DFT results

monoclinic LaAlHfO5 in C2/c by r²SCAN => average of the 4 shortest interatomic distances from the Hf site 1.998 Å